Simulation summary

[DD-PBE0] F_O in low-density a-InGaZnO₄ (5.24 g/cm³), at an O site originally bonded to Ga at 1.82 Å, Ga at 1.89 Å, Zn at 2.03 Å (remark: a learned potential made the glass; not checked against measurements; one site in one model): Fermi level, counted upwards from the conduction band minimum, at which the ion takes two electrons and parts into a neutral O vacancy and a distant ion (charge +1) = 0.24 eV